Computed values

PW91 run on tetragonal PdInSi (palladium indium silicide) (#107) finished: D(E) averaged from about 0.2 eV below to about 0.2 eV above EF = 0.409 states/eV per atom
DFT-r2SCAN run on orthorhombic ScNbH2 (scandium niobium hydride) (#47), biaxially strained by +1.2% in the (100) plane finished: D(E) averaged from about 0.2 eV below to about 0.2 eV above EF = 0.381 states/eV per atom
DFT-r2SCAN run on rhombohedral ordered Ge0.2Sn0.8 (#166), uniaxial strain ε = +2.4% along [010] finished: D(E) averaged from about 0.2 eV below to about 0.2 eV above EF = 0.051 states/eV per atom
DFT-PBE run on WVS2Te2, sheet finished: D(E) averaged from about 0.2 eV below to about 0.2 eV above EF = 0.569 states/eV per atom, spin polarization near the Fermi level = -25.81 %, maximum local spin moment = 0.293 Bohr magnetons